First-principles data

At the PBEsol level, Co2Cu3Au3 in P2/m shows a mean density of states in a window of roughly ±0.2 eV centred on E_F of 0.780 states/eV per atom, a spin polarization near the Fermi level of -61.64 % and a max. atomic spin moment m_s of 1.693 μ_B.
At the PBEsol level, PbSn2ZnTe4 in P2/m shows a mean density of states in a window of roughly ±0.2 eV centred on E_F of 0.203 states/eV per atom.
According to PBEsol, Co2NiCu in P2_1/m (uniaxial [100] strain of +1.5%) has a mean density of states in a window of roughly ±0.2 eV centred on E_F of 1.056 states/eV per atom, a spin polarization near the Fermi level of -68.00 %, a max. atomic spin moment m_s of 1.663 μ_B, a strain energy E_s of 1.932 meV atom⁻¹ and a σ_uniaxial (tensile > 0) of 3.795 GPa.
At the r²SCAN-L level, Cu2MnGa in Fm-3m shows a mean density of states in a window of roughly ±0.2 eV centred on E_F of 0.318 states/eV per atom, a mean carrier speed at the Fermi energy of 7.916 10⁵ m/s, a spin polarization near the Fermi level of -2.20 % and a max. atomic spin moment m_s of 3.687 μ_B.
According to rMS-RPBEl, TaAg8 in I4/mmm (at 4 GPa) has a mean density of states in a window of roughly ±0.2 eV centred on E_F of 0.387 states/eV per atom.
According to AM05, MgLa2Zn3 in P4/mmm (+3% shear strain between [110] and [001]) has a mean density of states in a window of roughly ±0.2 eV centred on E_F of 0.823 states/eV per atom.
According to PBEsol, FeCoPd6 in P4/mmm (-2.25% biaxial strain parallel to (001)) has a mean density of states in a window of roughly ±0.2 eV centred on E_F of 1.291 states/eV per atom, a spin polarization near the Fermi level of -63.24 %, a max. atomic spin moment m_s of 3.178 μ_B, a MAE (positive for easy axis) of 0.011 meV atom⁻¹, a magnetocrystalline anisotropy constant K (K > 0 for an easy axis) of 0.126 MJ/m³ and an orbital magnetic moment of the most magnetic element of 0.074 μ_B.
According to r²SCAN, YIn4 in P21/m has a mean density of states in a window of roughly ±0.2 eV centred on E_F of 0.382 states/eV per atom.